First-principles data

When LiAuO2 (space group C2/m) is calculated with RPA@r2SCAN, the formation energy is -0.89 eV per atom.

When HfPd<sub>2</sub>Pt (space group P4/mmm) is calculated with GGA-PBEsol, the formation energy is -0.99 eV per atom.

When GeNb<sub>2</sub>Si<sub>7</sub>W<sub>2</sub> (space group P4mm) is calculated with r²SCAN, the resistivity from phonons at 300 K (in the basal plane) is 13.19 μΩ cm, the resistivity from phonons at 300 K (along c) is 45.78 μΩ cm, the electron-phonon coupling constant λ is 0.207 and the electrons' mean free path at 300 K is 12.91 nm.

When Ag<sub>4</sub>CaP<sub>2</sub> (space group Cmmm) (+0.8% biaxial strain in the (001) plane) is calculated with GGA-PBEsol, the lowest optical phonon at the zone centre (negative if imaginary) is 72.51 cm⁻¹.

We ran HSE on Al<sub>3</sub>As<sub>2</sub>InN<sub>2</sub> (space group P3m1) (at 5 GPa) and found that its density of states within about 0.2 eV of the Fermi level is 0.038 states/eV per atom.

When MgHgS2 (space group R-3m) (at 4 GPa) is calculated with r²SCAN, the volume is 22.2 Å³ per atom.

When digallium pentatelluride (space group C2/m) is calculated with r2SCAN+D3(BJ), the volume is 32.1 Å³ per atom.

We ran HSE on AsIn<sub>4</sub>N<sub>3</sub> (space group Pm) and found that its density of states within about 0.2 eV of the Fermi level is 0.061 states/eV per atom.

We ran PET-OMAD-S (machine-learned potential) on BrCl<sub>5</sub>CsLiTe (space group P1) and found that its volume is 33.1 Å³ per atom.

We ran MACE-MPA-0 (machine-learned potential) on Cd<sub>3</sub>Mg<sub>2</sub>O<sub>5</sub> (space group Imm2) and found that its volume is 14.9 Å³ per atom.

When AgCuMo<sub>6</sub> (space group Pm-3) is calculated with r²SCAN, the density is 10.18 g/cm³, the mean distance to the nearest neighbour is 2.487 Å, the lattice constant a is 4.958 Å and the mean distance from the Cu site to its 12 nearest neighbours is 2.752 Å.

When C<sub>2</sub>TaV<sub>2</sub> (space group Immm) is calculated with r2SCAN+SOC, the density of states within about 0.2 eV of the Fermi level is 0.444 states/eV per atom.

We ran r2SCANh+SOC on ClLuO<sub>4</sub>Sb<sub>2</sub> (space group P4/mmm) and found that its calculated smallest direct gap is 2.449 eV.

When AgLaZn<sub>2</sub> (space group Fm-3m) is calculated with r²SCAN, the density of states within about 0.2 eV of the Fermi level is 0.402 states/eV per atom, the mean Fermi velocity is 4.902 10⁵ m/s, the Drude plasma energy (mean over directions) is 3.487 eV and the resistivity times mean free path, ρλ (mean over directions) is 22.67 10⁻¹⁶ Ω m².

When Sn2GeSi (space group R3m) (+3% biaxial strain in the (0001) plane) is calculated with GGA-PBEsol, the energy relative to the unstrained cell is 17.60 meV/atom and the mean in-plane stress, positive in tension is 3.281 GPa.

When Mo<sub>3</sub>NbZr<sub>2</sub> (space group R-3m) is calculated with LAK, the formation energy is -0.11 eV per atom.